Q: What does scalar-relativistic r2SCAN give for a free pair of neutral cadmium and bismuth atoms (lowest-energy spin-unrestricted solution found)?
A: The ⟨S²⟩ value at R = 0.9 Å is 0.75, the ⟨S²⟩ value at R = 1 Å is 0.75, the ⟨S²⟩ value at R = 1.1 Å is 0.76, the ⟨S²⟩ value at R = 1.2 Å is 0.76, the ⟨S²⟩ value at R = 1.3 Å is 0.76 and the ⟨S²⟩ value at R = 1.4 Å is 0.76.

Task: estimate the scalar-relativistic r2SCAN result for a free pair of neutral phosphorus and gold atoms (lowest-energy spin-unrestricted solution found).
Answer: ⟨S²⟩ value at R = 1.2 Å 2.01, ⟨S²⟩ value at R = 1.3 Å 2.01, ⟨S²⟩ value at R = 1.4 Å 2.01, ⟨S²⟩ value at R = 1.5 Å 2.02, ⟨S²⟩ value at R = 1.6 Å 2.02 and ⟨S²⟩ value at R = 1.8 Å 2.02

Task: estimate the scalar-relativistic r2SCAN result for a free pair of neutral chromium and xenon atoms (lowest-energy spin-unrestricted solution found).
Answer: ⟨S²⟩ value at R = 0.3 Å 0.00, ⟨S²⟩ value at R = 0.35 Å 2.01, ⟨S²⟩ value at R = 0.4 Å 6.01, ⟨S²⟩ value at R = 0.45 Å 2.01, ⟨S²⟩ value at R = 0.5 Å 2.01 and ⟨S²⟩ value at R = 0.6 Å 2.01

Task: estimate the scalar-relativistic r2SCAN result for a free pair of neutral selenium and antimony atoms (lowest-energy spin-unrestricted solution found).
Answer: ⟨S²⟩ value at R = 0.3 Å 0.79, ⟨S²⟩ value at R = 0.35 Å 0.76, ⟨S²⟩ value at R = 0.4 Å 0.75, ⟨S²⟩ value at R = 0.45 Å 1.79, ⟨S²⟩ value at R = 0.5 Å 3.75 and ⟨S²⟩ value at R = 0.6 Å 3.76

Task: estimate the scalar-relativistic r2SCAN result for a free pair of neutral sodium and cobalt atoms (lowest-energy spin-unrestricted solution found).
Answer: ⟨S²⟩ value at R = 0.45 Å 0.00, ⟨S²⟩ value at R = 0.5 Å 0.00, ⟨S²⟩ value at R = 0.6 Å 0.00, ⟨S²⟩ value at R = 0.7 Å 0.00, ⟨S²⟩ value at R = 0.8 Å 0.00 and ⟨S²⟩ value at R = 0.9 Å 0.00

Q: What does scalar-relativistic r2SCAN give for a free pair of neutral potassium and zirconium atoms (lowest-energy spin-unrestricted solution found)?
A: The ⟨S²⟩ value at R = 0.6 Å is 3.75, the ⟨S²⟩ value at R = 0.7 Å is 0.75, the ⟨S²⟩ value at R = 0.8 Å is 3.76, the ⟨S²⟩ value at R = 0.9 Å is 3.76, the ⟨S²⟩ value at R = 1 Å is 3.76 and the ⟨S²⟩ value at R = 1.1 Å is 8.75.

Q: What does scalar-relativistic r2SCAN give for a free pair of neutral neon and lanthanum atoms (lowest-energy spin-unrestricted solution found)?
A: The ⟨S²⟩ value at R = 3 Å is 3.75.

Task: estimate the scalar-relativistic r2SCAN result for a free pair of neutral magnesium and lead atoms (lowest-energy spin-unrestricted solution found).
Answer: ⟨S²⟩ value at R = 1.2 Å 2.01, ⟨S²⟩ value at R = 1.3 Å 2.03, ⟨S²⟩ value at R = 1.4 Å 2.04, ⟨S²⟩ value at R = 1.5 Å 2.05, ⟨S²⟩ value at R = 1.6 Å 2.06 and ⟨S²⟩ value at R = 1.8 Å 2.09

Task: estimate the scalar-relativistic r2SCAN result for a free pair of neutral helium and cesium atoms (lowest-energy spin-unrestricted solution found).
Answer: ⟨S²⟩ value at R = 1.4 Å 0.75, ⟨S²⟩ value at R = 1.5 Å 0.75, ⟨S²⟩ value at R = 1.6 Å 0.75, ⟨S²⟩ value at R = 1.8 Å 0.75, ⟨S²⟩ value at R = 2 Å 0.75 and ⟨S²⟩ value at R = 2.2 Å 0.75

Q: What does scalar-relativistic r2SCAN give for an isolated pair of neutral Mo and La atoms (lowest electronic state found, spin-unrestricted)?
A: The ⟨S²⟩ value at R = 0.8 Å is 0.76, the ⟨S²⟩ value at R = 0.9 Å is 0.75, the ⟨S²⟩ value at R = 1 Å is 0.76, the ⟨S²⟩ value at R = 1.1 Å is 0.75, the ⟨S²⟩ value at R = 1.2 Å is 0.76 and the ⟨S²⟩ value at R = 1.3 Å is 0.75.

Task: estimate the scalar-relativistic r2SCAN result for a free pair of neutral vanadium and mercury atoms (lowest-energy spin-unrestricted solution found).
Answer: ⟨S²⟩ value at R = 2.2 Å 8.76, ⟨S²⟩ value at R = 2.4 Å 8.76 and ⟨S²⟩ value at R = 2.6 Å 8.76

Q: What does scalar-relativistic r2SCAN give for an isolated pair of neutral Cu and Ag atoms (lowest electronic state found, spin-unrestricted)?
A: The ⟨S²⟩ value at R = 0.7 Å is 0.00, the ⟨S²⟩ value at R = 0.8 Å is 0.00, the ⟨S²⟩ value at R = 0.9 Å is 0.00, the ⟨S²⟩ value at R = 1 Å is 2.01, the ⟨S²⟩ value at R = 1.1 Å is 0.00 and the ⟨S²⟩ value at R = 1.2 Å is 0.00.

Q: What does scalar-relativistic r2SCAN give for a free pair of neutral tellurium and cesium atoms (lowest-energy spin-unrestricted solution found)?
A: The ⟨S²⟩ value at R = 0.8 Å is 8.75, the ⟨S²⟩ value at R = 0.9 Å is 1.79, the ⟨S²⟩ value at R = 1 Å is 0.75, the ⟨S²⟩ value at R = 1.1 Å is 0.75, the ⟨S²⟩ value at R = 1.2 Å is 0.75 and the ⟨S²⟩ value at R = 1.3 Å is 0.75.

Q: What does scalar-relativistic r2SCAN give for a free pair of neutral silicon and scandium atoms (lowest-energy spin-unrestricted solution found)?
A: The ⟨S²⟩ value at R = 0.45 Å is 0.75, the ⟨S²⟩ value at R = 0.5 Å is 0.76, the ⟨S²⟩ value at R = 0.6 Å is 0.76, the ⟨S²⟩ value at R = 0.7 Å is 0.76, the ⟨S²⟩ value at R = 0.8 Å is 8.80 and the ⟨S²⟩ value at R = 0.9 Å is 8.81.

Task: estimate the scalar-relativistic r2SCAN result for an isolated pair of neutral Zr and Ru atoms (lowest electronic state found, spin-unrestricted).
Answer: ⟨S²⟩ value at R = 0.3 Å 2.01, ⟨S²⟩ value at R = 0.35 Å 0.00, ⟨S²⟩ value at R = 0.4 Å 2.59, ⟨S²⟩ value at R = 0.45 Å 2.00, ⟨S²⟩ value at R = 0.5 Å 2.01 and ⟨S²⟩ value at R = 0.6 Å 2.01

Task: estimate the scalar-relativistic r2SCAN result for an isolated pair of neutral Rb and Xe atoms (lowest electronic state found, spin-unrestricted).
Answer: ⟨S²⟩ value at R = 2.2 Å 0.75, ⟨S²⟩ value at R = 2.4 Å 0.75, ⟨S²⟩ value at R = 2.6 Å 0.75, ⟨S²⟩ value at R = 2.8 Å 0.75, ⟨S²⟩ value at R = 3 Å 0.75 and ⟨S²⟩ value at R = 3.25 Å 0.75

Q: What does scalar-relativistic r2SCAN give for a free pair of neutral potassium and germanium atoms (lowest-energy spin-unrestricted solution found)?
A: The ⟨S²⟩ value at R = 1.8 Å is 0.76, the ⟨S²⟩ value at R = 2 Å is 0.76, the ⟨S²⟩ value at R = 2.2 Å is 3.75, the ⟨S²⟩ value at R = 2.4 Å is 3.75 and the ⟨S²⟩ value at R = 2.6 Å is 3.75.

Task: estimate the scalar-relativistic r2SCAN result for a free pair of neutral carbon and magnesium atoms (lowest-energy spin-unrestricted solution found).
Answer: ⟨S²⟩ value at R = 0.07 Å 0.00, ⟨S²⟩ value at R = 0.1 Å 0.00, ⟨S²⟩ value at R = 0.125 Å 0.00, ⟨S²⟩ value at R = 0.15 Å 0.00, ⟨S²⟩ value at R = 0.2 Å 0.00 and ⟨S²⟩ value at R = 0.25 Å 2.01

Q: What does scalar-relativistic r2SCAN give for a free pair of neutral strontium and technetium atoms (lowest-energy spin-unrestricted solution found)?
A: The ⟨S²⟩ value at R = 0.7 Å is 0.75, the ⟨S²⟩ value at R = 0.8 Å is 0.75, the ⟨S²⟩ value at R = 0.9 Å is 0.76, the ⟨S²⟩ value at R = 1 Å is 0.75, the ⟨S²⟩ value at R = 1.1 Å is 0.75 and the ⟨S²⟩ value at R = 1.2 Å is 0.75.

Q: What does scalar-relativistic r2SCAN give for a free pair of neutral technetium and lanthanum atoms (lowest-energy spin-unrestricted solution found)?
A: The ⟨S²⟩ value at R = 1.4 Å is 0.00, the ⟨S²⟩ value at R = 1.5 Å is 0.00, the ⟨S²⟩ value at R = 1.6 Å is 0.00, the ⟨S²⟩ value at R = 1.8 Å is 0.00 and the ⟨S²⟩ value at R = 2 Å is 2.02.

Task: estimate the scalar-relativistic r2SCAN result for an isolated pair of neutral C and Na atoms (lowest electronic state found, spin-unrestricted).
Answer: ⟨S²⟩ value at R = 0.7 Å 3.76, ⟨S²⟩ value at R = 0.8 Å 0.77, ⟨S²⟩ value at R = 0.9 Å 0.77, ⟨S²⟩ value at R = 1 Å 0.76, ⟨S²⟩ value at R = 1.1 Å 0.76 and ⟨S²⟩ value at R = 1.2 Å 0.76

Task: estimate the scalar-relativistic r2SCAN result for a free pair of neutral selenium and bismuth atoms (lowest-energy spin-unrestricted solution found).
Answer: ⟨S²⟩ value at R = 1.4 Å 0.76, ⟨S²⟩ value at R = 1.5 Å 0.76, ⟨S²⟩ value at R = 1.6 Å 0.76, ⟨S²⟩ value at R = 1.8 Å 0.76, ⟨S²⟩ value at R = 2 Å 0.76 and ⟨S²⟩ value at R = 2.2 Å 0.76

Task: estimate the scalar-relativistic r2SCAN result for a free pair of neutral rubidium and niobium atoms (lowest-energy spin-unrestricted solution found).
Answer: ⟨S²⟩ value at R = 0.7 Å 2.01, ⟨S²⟩ value at R = 0.8 Å 2.01, ⟨S²⟩ value at R = 0.9 Å 2.01, ⟨S²⟩ value at R = 1 Å 2.03, ⟨S²⟩ value at R = 1.1 Å 0.00 and ⟨S²⟩ value at R = 1.2 Å 0.00

Task: estimate the scalar-relativistic r2SCAN result for a free pair of neutral silver and platinum atoms (lowest-energy spin-unrestricted solution found).
Answer: ⟨S²⟩ value at R = 0.9 Å 0.76, ⟨S²⟩ value at R = 1 Å 0.76, ⟨S²⟩ value at R = 1.1 Å 8.76, ⟨S²⟩ value at R = 1.2 Å 2.09, ⟨S²⟩ value at R = 1.3 Å 1.10 and ⟨S²⟩ value at R = 1.4 Å 0.78

Q: What does scalar-relativistic r2SCAN give for an isolated pair of neutral K and Sc atoms (lowest electronic state found, spin-unrestricted)?
A: The ⟨S²⟩ value at R = 0.2 Å is 2.03, the ⟨S²⟩ value at R = 0.25 Å is 2.00, the ⟨S²⟩ value at R = 0.3 Å is 0.00, the ⟨S²⟩ value at R = 0.35 Å is 0.00, the ⟨S²⟩ value at R = 0.4 Å is 2.00 and the ⟨S²⟩ value at R = 0.45 Å is 2.00.

Q: What does scalar-relativistic r2SCAN give for a free pair of neutral tellurium and thallium atoms (lowest-energy spin-unrestricted solution found)?
A: The ⟨S²⟩ value at R = 0.9 Å is 1.30, the ⟨S²⟩ value at R = 1 Å is 0.76, the ⟨S²⟩ value at R = 1.1 Å is 0.75, the ⟨S²⟩ value at R = 1.2 Å is 0.75, the ⟨S²⟩ value at R = 1.3 Å is 0.75 and the ⟨S²⟩ value at R = 1.4 Å is 0.75.

Task: estimate the scalar-relativistic r2SCAN result for a free pair of neutral potassium and xenon atoms (lowest-energy spin-unrestricted solution found).
Answer: ⟨S²⟩ value at R = 3.25 Å 0.75, ⟨S²⟩ value at R = 3.5 Å 0.75 and ⟨S²⟩ value at R = 3.75 Å 0.75

Q: What does scalar-relativistic r2SCAN give for a free pair of neutral scandium and tungsten atoms (lowest-energy spin-unrestricted solution found)?
A: The ⟨S²⟩ value at R = 1.3 Å is 0.75, the ⟨S²⟩ value at R = 1.4 Å is 0.75, the ⟨S²⟩ value at R = 1.5 Å is 0.76, the ⟨S²⟩ value at R = 1.6 Å is 1.77, the ⟨S²⟩ value at R = 1.8 Å is 3.83 and the ⟨S²⟩ value at R = 2 Å is 3.97.

Q: What does scalar-relativistic r2SCAN give for a free pair of neutral phosphorus and ruthenium atoms (lowest-energy spin-unrestricted solution found)?
A: The ⟨S²⟩ value at R = 1.8 Å is 0.79 and the ⟨S²⟩ value at R = 2 Å is 3.82.

Task: estimate the scalar-relativistic r2SCAN result for a free pair of neutral germanium and iodine atoms (lowest-energy spin-unrestricted solution found).
Answer: ⟨S²⟩ value at R = 0.3 Å 0.78, ⟨S²⟩ value at R = 0.35 Å 0.75, ⟨S²⟩ value at R = 0.4 Å 0.75, ⟨S²⟩ value at R = 0.45 Å 8.75, ⟨S²⟩ value at R = 0.5 Å 3.75 and ⟨S²⟩ value at R = 0.6 Å 3.76

Q: What does scalar-relativistic r2SCAN give for a free pair of neutral oxygen and hafnium atoms (lowest-energy spin-unrestricted solution found)?
A: The ⟨S²⟩ value at R = 0.5 Å is 2.00, the ⟨S²⟩ value at R = 0.6 Å is 1.01, the ⟨S²⟩ value at R = 0.7 Å is 1.01, the ⟨S²⟩ value at R = 0.8 Å is 1.01, the ⟨S²⟩ value at R = 0.9 Å is 2.00 and the ⟨S²⟩ value at R = 1 Å is 2.00.

Task: estimate the scalar-relativistic r2SCAN result for a free pair of neutral helium and sulfur atoms (lowest-energy spin-unrestricted solution found).
Answer: ⟨S²⟩ value at R = 2 Å 2.01, ⟨S²⟩ value at R = 2.2 Å 2.01, ⟨S²⟩ value at R = 2.4 Å 2.01, ⟨S²⟩ value at R = 2.6 Å 2.01 and ⟨S²⟩ value at R = 2.8 Å 2.01